Calculated properties

Compound	System	Theory	Remark	Result
Pca2_1 HfO₂ (001) slab in vacuum (8 cation layers)	P along [001], double-sided H₂O adsorption (2 per face) with 1 H⁺ removed at P+ and re-adsorbed at P−, all per 26 Å² cell	LDA on r2SCAN+rVV10 geometries	not checked against measurements; sensitive to the arrangement of H	vacuum level at the polarization's positive face minus that at its negative face 0.80 eV
a free-standing (101) film of 8 cation layers cut from polar orthorhombic (Pca21) Hf0.5Zr0.5O2	polar axis c, Hf and Zr in alternate planes, with 1 × (O²⁻ added on the positive face and O²⁻ taken off on the negative face) per 37 Å² cell	HSE06 on r2SCAN+rVV10 geometries	not checked against measurements; it may have no barrier to the lower form; only metastable	vacuum level at the polarization's positive face minus that at its negative face 2.67 eV; change in ionisation energy from the bare film (from the bulk band edge, mean of both faces) -0.39 eV
a free-standing (001) film of 8 cation layers cut from polar orthorhombic (Pca21) ZrO2	polar axis c, with 2 H2O taken up on each face per 27 Å² cell, faces named by its polarization as cut	LDA on r2SCAN+rVV10 geometries	not checked against measurements; the film left that phase as it relaxed, and what it became depends on the search; sensitive to the arrangement of H	vacuum level at the polarization's positive face minus that at its negative face -0.69 eV